Calculated properties

m-zirconium(IV) oxide, $\mathrm{Y_{Zr}}$-$\mathrm{Va_{O}}$ pair, charge +1, on the O site with 3 Zr at 2.05 to 2.16 Å, atom: Zr with 6 O at 2.04 to 2.16 Å, 2.3 Å from the defect
functional: PBEsol ΔSCF on r²SCAN geometries
remark: such values missed their lab check, which had only other elements
Zr 3d BE shift vs. pristine crystal: 0.33 eV

amorphous ZrO2 on amorphous Al2O3, Zr atom (bonded to 6 O at 2.06 to 2.26 Å; 2.4 Å from the defect's centre; 4.7 Å into the amorphous ZrO2 from the interface) at an O vacancy (charge +2; 5.7 Å into the amorphous ZrO2 from the interface) in a stack
functional: HSE06 ΔSCF
remark: atoms' shifts narrowly missed their lab check; one small model of the interface; includes a wider rearrangement of the stack
Zr 3d chemical shift relative to the same atom in the absence of the defect: 0.51 eV

zirconium(IV) silicate (I4$_{1}$/amd, tetragonal), $\mathrm{N_{O}}$-$\mathrm{Va_{O}}$ pair, charge +3, atom: Zr with 6 O at 2.04 to 2.32 Å and 1 N at 2.38 Å, 2.4 Å from the defect
functional: r²SCAN ΔSCF
remark: such values missed their lab check, which had only other elements
Zr 3d BE shift vs. pristine crystal: 0.93 eV
initial-state Zr 3d binding-energy shift with respect to the pristine crystal: 0.97 eV
core-hole screening component of the zirconium 3d XPS chemical shift vs. the defect-free crystal: -0.04 eV